Relaxed structures from a DFT study of Si2H6 adsorbed on hydroxylated bixbyite In2O3(111), with 3.4 bridging OH per nm²

They can include metastable forms and reference structures, such as a clean host or a free molecule. Learned potentials proposed many of the starting structures, and made any amorphous part.

A slab (H18In48O78Si2), relaxed in r2SCAN+rVV10 with the first 49 atoms held:
146
Lattice="14.3236 0 0 -7.1618 12.4046 0 0 0 32" pbc="T T F"
H 4.276 0.312 5.001
H 11.913 3.546 5
H 5.291 8.563 5
H 0.086 6.326 5.257
H -1.729 9.163 5.256
H 1.632 9.319 5.257
O 4.125 0.157 5.938
O 12.12 3.493 5.937
O 5.232 8.755 5.94
O -0.043 6.332 6.211
O 1.694 9.202 6.211
O -1.659 9.272 6.21
O 3.449 5.996 6.622
O -3.696 6.417 6.621
O 0.241 12.394 6.621
O 8.838 3.029 6.812
O 5.363 3.233 6.812
O 7.277 6.14 6.812
O 10.528 0.131 6.859
O 2.008 3.218 6.858
O 8.942 9.053 6.859
In -1.904 5.331 7.169
In 3.492 8.091 7.17
In -1.595 11.385 7.169
In 3.666 1.933 7.328
In 7.031 1.986 7.265
In 10.812 2.209 7.328
In 9.084 5.096 7.264
In 5.364 5.319 7.264
In 7 8.26 7.328
In -0.003 8.269 7.389
In 1.7 5.216 7.525
In -3.497 8.32 7.525
In 1.79 11.269 7.525
In 0.347 2.245 7.673
In -5.394 10.978 7.673
In 5.04 11.583 7.672
O 1.87 0.644 7.817
O 12.826 1.298 7.816
O 6.782 10.46 7.818
O -0.257 4.351 8.133
O 3.517 10.007 8.134
O -3.268 10.448 8.133
O 5.279 0.783 8.196
O 11.002 4.181 8.196
O 5.197 7.437 8.195
O -1.653 7.294 8.305
O 1.667 7.327 8.305
O -0.021 10.185 8.306
O 7.327 2.235 9.334
O 5.454 4.943 9.325
O 8.72 5.187 9.335
O 10.545 1.829 9.549
O 3.474 2.356 9.518
O 7.452 8.207 9.524
O 1.942 4.887 9.685
O -3.905 8.272 9.688
O 1.955 11.647 9.712
O 0.296 2.027 9.841
O -5.556 11.138 9.841
O 5.261 11.648 9.847
In 12.549 1.35 10.149
In 2.057 0.871 10.154
In 5.392 1.312 10.186
In 10.497 4.031 10.206
In 5.57 7.068 10.206
In 6.892 10.181 10.163
In 0.004 4.147 10.308
In -3.573 10.329 10.314
In 3.575 10.33 10.315
In 7.161 4.119 10.366
In 8.763 1.183 10.525
In 3.815 4.232 10.457
In 1.785 6.935 10.454
In 8.907 6.975 10.462
In -2.06 7.388 10.459
In 0.263 10.482 10.467
O -0.284 6.252 10.77
O 1.89 9.03 10.788
O -1.602 9.537 10.79
O -1.927 3.387 10.938
O 5.198 9.04 10.943
O -3.268 12.391 10.937
O 6.857 0.079 11.094
O 10.831 5.909 11.125
O 3.762 6.43 11.119
O 5.587 3.05 11.376
O 8.89 3.264 11.39
O 6.998 6.017 11.375
O 1.646 0.994 12.294
O 12.688 0.953 12.291
O 7.205 10.479 12.293
O 0.272 3.959 12.484
O 3.315 4.095 12.46
O 9.024 7.467 12.465
O -3.889 10.186 12.47
O 3.611 10.674 12.492
O 9.071 0.755 12.622
O -1.879 7.596 12.744
O 1.484 7.005 12.812
O 0.364 10.278 12.799
In -0.343 6.046 12.957
In 2.097 9.105 12.973
In -1.783 9.656 12.997
In -1.673 3.078 13.098
In 5.379 9.41 13.107
In -3.719 12.346 13.093
In 7.124 0.093 13.228
In -7.132 12.395 13.204
In 3.497 6.076 13.323
In 10.658 6.334 13.322
In 10.947 0.191 13.396
In 5.194 3.209 13.447
In 1.889 2.948 13.468
In 8.953 2.955 13.471
In 7.286 6.289 13.45
In 8.76 9.287 13.454
O 3.803 8.143 13.742
O -1.992 5.062 13.787
O -1.866 11.614 13.763
O 7.011 2.172 13.875
O 8.958 5.04 13.889
O 5.462 5.262 13.891
O 3.662 1.85 14.027
O 10.903 2.282 13.996
O 6.927 8.3 14.037
O 5.552 11.427 14.348
O 0.032 1.946 14.395
O -5.47 11.414 14.393
O 2.175 4.799 14.689
O -4.084 8.125 14.659
H -0.983 9 14.993
H 2.156 9.936 15.096
H 0.524 12.066 15.21
H -0.097 1.957 15.35
H 5.478 11.355 15.306
H -5.389 11.54 15.344
O 2.894 12.104 15.387
H 2.301 4.8 15.642
H -4.013 8.102 15.617
H 10.038 0.547 15.852
Si 1.468 11.051 15.872
Si -0.473 9.64 16.275
H -1.672 10.315 16.853
H -0.208 8.439 17.129
H 1.76 11.265 17.322

A slab (H18In48O78Si2), relaxed in r2SCAN+rVV10 with the first 49 atoms held:
146
Lattice="14.3236 0 0 -7.1618 12.4046 0 0 0 32" pbc="T T F"
H 4.276 0.312 5.001
H 11.913 3.546 5
H 5.291 8.563 5
H 0.086 6.326 5.257
H -1.729 9.163 5.256
H 1.632 9.319 5.257
O 4.125 0.157 5.938
O 12.12 3.493 5.937
O 5.232 8.755 5.94
O -0.043 6.332 6.211
O 1.694 9.202 6.211
O -1.659 9.272 6.21
O 3.449 5.996 6.622
O -3.696 6.417 6.621
O 0.241 12.394 6.621
O 8.838 3.029 6.812
O 5.363 3.233 6.812
O 7.277 6.14 6.812
O 10.528 0.131 6.859
O 2.008 3.218 6.858
O 8.942 9.053 6.859
In -1.904 5.331 7.169
In 3.492 8.091 7.17
In -1.595 11.385 7.169
In 3.666 1.933 7.328
In 7.031 1.986 7.265
In 10.812 2.209 7.328
In 9.084 5.096 7.264
In 5.364 5.319 7.264
In 7 8.26 7.328
In -0.003 8.269 7.389
In 1.7 5.216 7.525
In -3.497 8.32 7.525
In 1.79 11.269 7.525
In 0.347 2.245 7.673
In -5.394 10.978 7.673
In 5.04 11.583 7.672
O 1.87 0.644 7.817
O 12.826 1.298 7.816
O 6.782 10.46 7.818
O -0.257 4.351 8.133
O 3.517 10.007 8.134
O -3.268 10.448 8.133
O 5.279 0.783 8.196
O 11.002 4.181 8.196
O 5.197 7.437 8.195
O -1.653 7.294 8.305
O 1.667 7.327 8.305
O -0.021 10.185 8.306
O 7.329 2.235 9.334
O 5.457 4.944 9.322
O 8.722 5.191 9.335
O 10.546 1.831 9.545
O 3.468 2.352 9.515
O 7.456 8.206 9.521
O 1.936 4.884 9.684
O -3.902 8.276 9.691
O 1.957 11.649 9.711
O 0.291 2.022 9.845
O -5.553 11.137 9.842
O 5.265 11.647 9.845
In 2.053 0.87 10.158
In 5.391 1.312 10.184
In 12.541 1.343 10.163
In 10.498 4.034 10.208
In 5.57 7.066 10.204
In 6.894 10.179 10.159
In -0.001 4.143 10.309
In -3.571 10.332 10.315
In 3.578 10.335 10.317
In 7.163 4.12 10.367
In 3.812 4.231 10.449
In 8.768 1.188 10.523
In 1.782 6.932 10.453
In 8.909 6.977 10.462
In -2.058 7.392 10.461
In 0.268 10.484 10.464
O -0.289 6.252 10.773
O 1.889 9.03 10.782
O -1.599 9.539 10.791
O -1.93 3.382 10.942
O 5.202 9.037 10.934
O -3.267 12.393 10.946
O 6.852 0.073 11.088
O 10.838 5.915 11.128
O 3.76 6.422 11.109
O 5.575 3.057 11.36
O 8.891 3.273 11.392
O 7 6.021 11.375
O 12.653 0.937 12.311
O 1.638 0.987 12.298
O 7.206 10.477 12.292
O 0.264 3.954 12.485
O 3.306 4.087 12.453
O 9.028 7.474 12.463
O -3.878 10.19 12.478
O 3.625 10.672 12.486
O 9.071 0.766 12.608
O 1.486 7 12.806
O -1.868 7.612 12.768
O 0.367 10.278 12.808
In -0.342 6.042 12.96
In 2.11 9.096 12.962
In -1.767 9.671 12.993
In -1.686 3.069 13.101
In 5.385 9.408 13.098
In -3.718 12.343 13.101
In 7.136 0.108 13.221
In -7.151 12.395 13.201
In 3.496 6.067 13.314
In 10.657 6.34 13.325
In 5.182 3.215 13.432
In 10.903 0.179 13.47
In 1.881 2.941 13.466
In 8.945 2.958 13.48
In 7.283 6.291 13.45
In 8.764 9.29 13.456
O 3.825 8.123 13.713
O 6.99 2.193 13.834
O -1.997 5.063 13.782
O -1.857 11.614 13.806
O 8.956 5.048 13.892
O 5.458 5.263 13.886
O 3.659 1.846 14.029
O 10.891 2.286 13.998
O 6.933 8.303 14.042
O 0.025 1.943 14.396
O -5.479 11.412 14.393
O 5.55 11.42 14.383
O 2.171 4.793 14.684
O -4.079 8.133 14.671
H 2.216 9.742 14.997
H 2.802 11.836 15.033
H -0.844 8.876 15.184
H -0.114 1.955 15.349
H 5.579 11.313 15.339
H -5.402 11.536 15.346
O 0.63 12.192 15.4
H 2.294 4.798 15.637
H -4.089 8.056 15.629
Si 1.631 10.872 15.839
H -0.261 12.114 15.774
Si -0.205 9.423 16.441
H 2.415 10.98 17.098
H 0.255 8.205 17.17
H -1.35 9.996 17.213

A slab (H18In48O78Si2), relaxed in r2SCAN+rVV10 with the first 49 atoms held:
146
Lattice="14.3236 0 0 -7.1618 12.4046 0 0 0 32" pbc="T T F"
H 4.276 0.312 5.001
H 11.913 3.546 5
H 5.291 8.563 5
H 0.086 6.326 5.257
H -1.729 9.163 5.256
H 1.632 9.319 5.257
O 4.125 0.157 5.938
O 12.12 3.493 5.937
O 5.232 8.755 5.94
O -0.043 6.332 6.211
O 1.694 9.202 6.211
O -1.659 9.272 6.21
O 3.449 5.996 6.622
O -3.696 6.417 6.621
O 0.241 12.394 6.621
O 8.838 3.029 6.812
O 5.363 3.233 6.812
O 7.277 6.14 6.812
O 10.528 0.131 6.859
O 2.008 3.218 6.858
O 8.942 9.053 6.859
In -1.904 5.331 7.169
In 3.492 8.091 7.17
In -1.595 11.385 7.169
In 3.666 1.933 7.328
In 7.031 1.986 7.265
In 10.812 2.209 7.328
In 9.084 5.096 7.264
In 5.364 5.319 7.264
In 7 8.26 7.328
In -0.003 8.269 7.389
In 1.7 5.216 7.525
In -3.497 8.32 7.525
In 1.79 11.269 7.525
In 0.347 2.245 7.673
In -5.394 10.978 7.673
In 5.04 11.583 7.672
O 1.87 0.644 7.817
O 12.826 1.298 7.816
O 6.782 10.46 7.818
O -0.257 4.351 8.133
O 3.517 10.007 8.134
O -3.268 10.448 8.133
O 5.279 0.783 8.196
O 11.002 4.181 8.196
O 5.197 7.437 8.195
O -1.653 7.294 8.305
O 1.667 7.327 8.305
O -0.021 10.185 8.306
O 7.311 2.248 9.327
O 5.445 4.946 9.328
O 8.714 5.21 9.325
O 10.551 1.843 9.524
O 3.479 2.342 9.526
O 7.447 8.217 9.524
O 1.941 4.882 9.689
O -3.907 8.28 9.69
O 1.959 11.646 9.69
O 0.29 2.02 9.848
O -5.558 11.138 9.85
O 5.262 11.647 9.848
In 2.056 0.872 10.167
In 5.413 1.285 10.205
In 12.536 1.345 10.168
In 10.5 4.048 10.204
In 5.56 7.071 10.206
In 6.887 10.184 10.168
In 0.001 4.137 10.313
In -3.578 10.331 10.315
In 3.573 10.337 10.314
In 7.158 4.136 10.365
In 8.759 1.201 10.458
In 3.816 4.217 10.463
In 1.784 6.927 10.455
In 8.901 6.986 10.46
In -2.061 7.389 10.456
In 0.268 10.489 10.455
O -0.291 6.248 10.771
O 1.893 9.025 10.775
O -1.603 9.533 10.774
O -1.934 3.385 10.947
O 5.192 9.037 10.948
O -3.265 12.383 10.949
O 6.874 0.053 11.13
O 10.833 5.926 11.127
O 3.761 6.424 11.134
O 5.597 3.042 11.376
O 8.885 3.33 11.375
O 6.992 6.034 11.375
O 12.646 0.941 12.312
O 1.649 0.98 12.312
O 7.182 10.483 12.312
O 9.137 0.85 12.458
O 0.266 3.945 12.491
O 3.325 4.07 12.466
O 9.021 7.488 12.462
O -3.87 10.198 12.499
O 3.607 10.664 12.492
O 1.484 6.983 12.809
O -1.878 7.611 12.774
O 0.372 10.217 12.794
In -0.352 6.031 12.953
In 2.106 9.091 12.957
In -1.759 9.677 12.957
In -1.694 3.054 13.11
In 5.36 9.411 13.11
In -3.68 12.341 13.105
In 14.319 -0.001 13.21
In 7.337 0.015 13.313
In 3.495 6.053 13.329
In 10.649 6.346 13.321
In 8.965 2.957 13.448
In 5.233 3.167 13.448
In 7.28 6.288 13.448
In 10.836 0.176 13.464
In 1.893 2.93 13.467
In 8.752 9.297 13.465
O -2.008 5.055 13.775
O 3.781 8.142 13.775
O -1.779 11.618 13.78
O 7.054 2.124 13.888
O 8.957 5.052 13.891
O 5.467 5.236 13.891
O 3.68 1.832 14.044
O 10.891 2.268 14.042
O 6.911 8.3 14.042
O 0.03 1.939 14.403
O -5.507 11.406 14.396
O 5.461 11.462 14.403
O 2.178 4.779 14.701
O -4.11 8.131 14.71
O 1.92 11.905 14.699
H -1.091 8.949 15.095
H -5.41 11.522 15.348
H -0.106 1.947 15.357
H 5.525 11.338 15.356
H 2.362 4.747 15.644
H -4.299 7.943 15.634
H 1.855 12.104 15.637
H 6.113 0.437 16.087
H -3.277 11.754 16.135
Si -0.893 9.62 16.418
H 0.579 9.688 16.627
Si -1.875 11.734 16.619
H -1.46 8.681 17.423
H -1.958 11.937 18.1

A slab (H18In48O78Si2), relaxed in r2SCAN+rVV10 with the first 49 atoms held:
146
Lattice="14.3236 0 0 -7.1618 12.4046 0 0 0 32" pbc="T T F"
H 4.276 0.312 5.001
H 11.913 3.546 5
H 5.291 8.563 5
H 0.086 6.326 5.257
H -1.729 9.163 5.256
H 1.632 9.319 5.257
O 4.125 0.157 5.938
O 12.12 3.493 5.937
O 5.232 8.755 5.94
O -0.043 6.332 6.211
O 1.694 9.202 6.211
O -1.659 9.272 6.21
O 3.449 5.996 6.622
O -3.696 6.417 6.621
O 0.241 12.394 6.621
O 8.838 3.029 6.812
O 5.363 3.233 6.812
O 7.277 6.14 6.812
O 10.528 0.131 6.859
O 2.008 3.218 6.858
O 8.942 9.053 6.859
In -1.904 5.331 7.169
In 3.492 8.091 7.17
In -1.595 11.385 7.169
In 3.666 1.933 7.328
In 7.031 1.986 7.265
In 10.812 2.209 7.328
In 9.084 5.096 7.264
In 5.364 5.319 7.264
In 7 8.26 7.328
In -0.003 8.269 7.389
In 1.7 5.216 7.525
In -3.497 8.32 7.525
In 1.79 11.269 7.525
In 0.347 2.245 7.673
In -5.394 10.978 7.673
In 5.04 11.583 7.672
O 1.87 0.644 7.817
O 12.826 1.298 7.816
O 6.782 10.46 7.818
O -0.257 4.351 8.133
O 3.517 10.007 8.134
O -3.268 10.448 8.133
O 5.279 0.783 8.196
O 11.002 4.181 8.196
O 5.197 7.437 8.195
O -1.653 7.294 8.305
O 1.667 7.327 8.305
O -0.021 10.185 8.306
O 8.708 5.206 9.35
O 7.304 2.238 9.361
O 5.449 4.94 9.361
O 10.539 1.85 9.569
O 3.516 2.35 9.571
O 7.433 8.193 9.551
O 1.937 4.888 9.704
O -3.909 8.283 9.688
O 1.955 11.653 9.716
O 0.296 2.026 9.857
O -5.554 11.14 9.859
O 5.268 11.644 9.853
In 2.059 0.874 10.165
In 5.427 1.27 10.213
In 12.543 1.342 10.162
In 10.517 4.047 10.207
In 5.556 7.076 10.213
In 6.89 10.186 10.162
In -0.005 4.14 10.306
In -3.577 10.34 10.302
In 3.579 10.333 10.296
In 7.165 4.13 10.382
In 1.758 6.953 10.424
In 8.921 6.994 10.443
In -2.063 7.39 10.435
In 0.257 10.451 10.422
In 8.755 1.193 10.512
In 3.8 4.237 10.461
O -0.293 6.257 10.783
O 1.898 9.03 10.794
O -1.622 9.521 10.787
O -1.923 3.387 10.974
O 5.195 9.035 10.966
O -3.256 12.388 10.968
O 10.837 5.93 11.142
O 3.73 6.435 11.148
O 6.89 0.016 11.156
O 8.898 3.34 11.417
O 5.693 2.986 11.495
O 6.916 5.99 11.465
O 12.637 0.937 12.322
O 1.658 1.001 12.325
O 7.195 10.481 12.324
O 9.041 7.521 12.449
O 0.302 3.969 12.506
O 3.395 4.113 12.518
O -3.879 10.217 12.509
O 3.601 10.694 12.464
O 9.01 0.938 12.624
O -1.889 7.606 12.819
O 0.314 10.106 12.791
In -0.384 6.038 12.945
O 1.428 7.037 12.875
In 2.125 9.136 12.981
In -1.817 9.665 12.968
In -1.662 3.04 13.125
In 5.374 9.43 13.107
In -3.679 12.341 13.115
In 0 0.004 13.208
In 3.332 6.132 13.285
In -3.636 6.365 13.335
In 0.21 12.181 13.29
In 7.427 6.388 13.428
In 10.841 0.167 13.47
In 1.879 2.929 13.482
In 9.093 3.028 13.465
In 5.114 3.157 13.454
In 8.755 9.337 13.486
O -2.009 5.029 13.797
O 3.799 8.147 13.777
O -1.761 11.63 13.807
O 8.993 5.082 13.952
O 3.65 1.827 14.091
O 10.93 2.232 14.099
O 6.917 8.311 14.085
O 5.488 5.259 14.211
O 7.045 2.367 14.328
O 0.027 1.952 14.425
O -5.493 11.434 14.424
O 5.465 11.442 14.409
O 1.982 11.607 14.623
O -4.125 8.14 14.706
O 2.385 4.738 14.755
H -0.132 1.945 15.376
H 5.537 11.304 15.361
H -5.421 11.564 15.377
H 1.956 5.026 15.567
H 1.895 11.672 15.579
H -4.232 8.01 15.653
Si 5.402 5.561 15.854
Si 7.003 2.08 15.968
H 4.397 6.607 16.154
H 7.743 0.83 16.283
H 6.738 6.015 16.322
H 5.605 1.918 16.426
H 5.038 4.316 16.573
H 7.661 3.194 16.698
